DFT results

| Crystal | Symmetry | Method | Result |
|---|---|---|---|
| HfTaNiP | P21/m | DFT (r2SCAN) | Ta quadrupolar coupling constant CQ (absolute value) 614 MHz; maximum tantalum nuclear quadrupole resonance (NQR) frequency 130 MHz; electric field gradient Vzz at Ni -1.80 ×10²¹ V/m²; EFG asymmetry parameter η at the Ni site 0.84; Ni quadrupolar coupling constant CQ (absolute value) 7.04 MHz; maximum nickel nuclear quadrupole resonance (NQR) frequency 3.91 MHz |
| calcium magnesium nitride (Ca8MgN4) | I4/m | DFT (r2SCAN) | N quadrupolar coupling constant CQ (absolute value) 0.591 MHz; maximum nitrogen nuclear quadrupole resonance (NQR) frequency 0.517 MHz |
| vanadium molybdenum boride (VMoB3) | Cmcm | DFT (r2SCAN) | Mo quadrupolar coupling constant CQ (absolute value) 1.73 MHz; maximum molybdenum nuclear quadrupole resonance (NQR) frequency 0.515 MHz |
| lanthanum gold zinc phosphide (LaAuZnP2) | P3m1 | DFT (r2SCAN) | Zn quadrupolar coupling constant CQ (absolute value) 2.57 MHz; maximum zinc nuclear quadrupole resonance (NQR) frequency 0.772 MHz |
| intermetallic La2Pd6Au | P-3m1 | DFT (r2SCAN) | Pd quadrupolar coupling constant CQ (absolute value) 167 MHz; maximum palladium nuclear quadrupole resonance (NQR) frequency 44.1 MHz |
| cesium plutonium hafnium selenide (Cs2Pu2HfSe6) | C2/m | r²SCAN+rVV10 | Hf quadrupolar coupling constant CQ (absolute value) 138 MHz; maximum hafnium nuclear quadrupole resonance (NQR) frequency 29.3 MHz |
| Pd2GaSb | P21/c | DFT (r2SCAN) | Sb quadrupolar coupling constant CQ (absolute value) 126 MHz; maximum antimony nuclear quadrupole resonance (NQR) frequency 36.2 MHz |
| lithium barium tin telluride (Li2BaSnTe4) | I-42m | r²SCAN+rVV10 | Ba quadrupolar coupling constant CQ (absolute value) 4.88 MHz; maximum barium nuclear quadrupole resonance (NQR) frequency 2.44 MHz; electric field gradient Vzz at Sn 0.62 ×10²¹ V/m²; EFG asymmetry parameter η at the Sn site 0.00; electric field gradient Vzz at Te 49.2 ×10²¹ V/m²; EFG asymmetry parameter η at the Te site 0.00 |
| BaBiBS4 | C2/m | DFT (r2SCAN) | Bi quadrupolar coupling constant CQ (absolute value) 534 MHz; maximum bismuth nuclear quadrupole resonance (NQR) frequency 86.9 MHz; electric field gradient Vzz at B 2.83 ×10²¹ V/m²; EFG asymmetry parameter η at the B site 0.06; B quadrupolar coupling constant CQ (absolute value) 2.78 MHz; maximum boron nuclear quadrupole resonance (NQR) frequency 1.39 MHz |
| intermetallic Ca2InGa2 | Cmmm | DFT (r2SCAN) | In quadrupolar coupling constant CQ (absolute value) 70.8 MHz; maximum indium nuclear quadrupole resonance (NQR) frequency 11.8 MHz; electric field gradient Vzz at Ga -6.65 ×10²¹ V/m²; EFG asymmetry parameter η at the Ga site 0.96; Ga quadrupolar coupling constant CQ (absolute value) 27.5 MHz; maximum gallium nuclear quadrupole resonance (NQR) frequency 15.7 MHz |
| Ca2NiAgN | P4/mmm | DFT (r2SCAN) | Ni quadrupolar coupling constant CQ (absolute value) 9.41 MHz; maximum nickel nuclear quadrupole resonance (NQR) frequency 4.71 MHz; electric field gradient Vzz at Ag -5.72 ×10²¹ V/m²; EFG asymmetry parameter η at the Ag site 0.00; electric field gradient Vzz at N -0.42 ×10²¹ V/m²; EFG asymmetry parameter η at the N site 0.00 |
| intermetallic Zr3TiIn | Cmcm | DFT (r2SCAN) | In quadrupolar coupling constant CQ (absolute value) 121 MHz; maximum indium nuclear quadrupole resonance (NQR) frequency 19.4 MHz |
| ordered Ba0.8Sr0.2Cl2 | I4/m | r²SCAN+rVV10 | Sr quadrupolar coupling constant CQ (absolute value) 0.135 MHz; maximum strontium nuclear quadrupole resonance (NQR) frequency 0.022 MHz |
| LaOSe | Cmce | DFT (r2SCAN) | O quadrupolar coupling constant CQ (absolute value) 0.450 MHz; maximum oxygen nuclear quadrupole resonance (NQR) frequency 0.121 MHz; electric field gradient Vzz at Se 53.7 ×10²¹ V/m²; EFG asymmetry parameter η at the Se site 0.02 |
| strontium cobalt manganese oxide (Sr3CoMn2O9) | C2/m | r²SCAN+U | Mn quadrupolar coupling constant CQ (absolute value) 4.21 MHz; maximum manganese nuclear quadrupole resonance (NQR) frequency 1.25 MHz |
| intermetallic LaCoCu | P2_1/c | DFT (r2SCAN) | Co quadrupolar coupling constant CQ (absolute value) 24.7 MHz; maximum cobalt nuclear quadrupole resonance (NQR) frequency 5.29 MHz; electric field gradient Vzz at Cu 4.78 ×10²¹ V/m²; EFG asymmetry parameter η at the Cu site 0.35; Cu quadrupolar coupling constant CQ (absolute value) 25.4 MHz; maximum copper nuclear quadrupole resonance (NQR) frequency 13.0 MHz |